Simulation summary

## antifluorite Na₂O, element: Na, temperature: 600, vacancies: 2
PET-MAD corrected by r2SCAN, by classical dynamics results
log10 of the Na tracer diffusion coefficient (or its upper bound) at 600 K with 2% Na vacancies, from MD with a DFT-corrected potential: -6.47 cm²/s
log₁₀ σ_Na (ionic, 600 K, 2% of Na sites vacant, value or upper limit): -1.07 log₁₀ of S/cm
activation energy for Na diffusion with 2% Na vacancies from MD with a DFT-corrected potential: 0.24 eV

## Na₅TaWS₈ in #81, element: Na, temperature: 600, vacancies: 2
PET-MAD corrected by r2SCAN, by classical dynamics results
log10 of the Na tracer diffusion coefficient (or its upper bound) at 600 K with 2% Na vacancies, from MD with a DFT-corrected potential: -4.74 cm²/s
log₁₀ σ_Na (ionic, 600 K, 2% of Na sites vacant, value or upper limit): 0.33 log₁₀ of S/cm
activation energy for Na diffusion with 2% Na vacancies from MD with a DFT-corrected potential: 0.11 eV

## Na₃O(OH) in #62, element: Na, temperature: 600, vacancies: 2
PET-MAD corrected by r2SCAN, by classical dynamics results
remark: an upper limit
log10 of the Na tracer diffusion coefficient (or its upper bound) at 600 K with 2% Na vacancies, from MD with a DFT-corrected potential: -5.90 cm²/s
log₁₀ σ_Na (ionic, 600 K, 2% of Na sites vacant, value or upper limit): -0.86 log₁₀ of S/cm

## Na₂₃Sb₇S₃₂ in #5, element: Na, temperature: 600, vacancies: 2
PET-MAD corrected by r2SCAN, by classical dynamics results
log10 of the Na tracer diffusion coefficient (or its upper bound) at 600 K with 2% Na vacancies, from MD with a DFT-corrected potential: -5.10 cm²/s
log₁₀ σ_Na (ionic, 600 K, 2% of Na sites vacant, value or upper limit): 0.04 log₁₀ of S/cm
activation energy for Na diffusion with 2% Na vacancies from MD with a DFT-corrected potential: 0.17 eV

## alpha-Na3PO4 in P-421c, element: Na, temperature: 600, vacancies: 2
PET-MAD corrected by r2SCAN, by classical dynamics results
remark: an upper limit
log10 of the Na tracer diffusion coefficient (or its upper bound) at 600 K with 2% Na vacancies, from MD with a DFT-corrected potential: -7.03 cm²/s
log₁₀ σ_Na (ionic, 600 K, 2% of Na sites vacant, value or upper limit): -1.91 log₁₀ of S/cm

## Na₆WSiS₈ in #82, element: Na, temperature: 600, vacancies: 2
PET-MAD corrected by r2SCAN, by classical dynamics results
log10 of the Na tracer diffusion coefficient (or its upper bound) at 600 K with 2% Na vacancies, from MD with a DFT-corrected potential: -5.72 cm²/s
log₁₀ σ_Na (ionic, 600 K, 2% of Na sites vacant, value or upper limit): -0.60 log₁₀ of S/cm
activation energy for Na diffusion with 2% Na vacancies from MD with a DFT-corrected potential: 0.22 eV